DFT results

Sn on Hf's site next to interstitial Li in monoclinic HfO2 in P21/c (net spin 1 μB at charge 0 and 0 μB at charge -1, in a metastable form at charge 0) was studied in DD-r²SCAN (remark: one charge is never the lowest (negative U); the host also self-traps holes; such values missed their lab check), where its emission width at 0 K (hole capture at charge -1) equals 0.58 eV.

Mg on Si's site next to a vacancy of Si in 4H-SiC in P63mc (on the quasi-cubic site of Si and the quasi-cubic site of Si, net spin 0 μB at charge 0 and 1 μB at charge -1, in a metastable form at charge 0) was studied in HISS (remark: the same atoms are lower as another defect; may be a broken-symmetry spin state; such values missed their lab check), where its emission width at 0 K (electron capture at charge 0) equals 0.45 eV.

Within HSE06, a substitutional Mn atom in C in #227 (μ_tot(q = 0) = 1 μB, μ_tot(q = -1) = 0 μB) (remark: such values missed their lab check) is found to have an emission width at 0 K (electron capture at charge 0) of 0.13 eV and an emission width at 0 K (hole capture at charge -1) of 0.13 eV.

Co substituting for Al (Co_Al) in AlN (net spin 3 μB at charge -1 and 2 μB at charge -2) was studied in HISS (remark: such values missed their lab check), where its emission width at 0 K (hole capture at charge -2) equals 0.58 eV.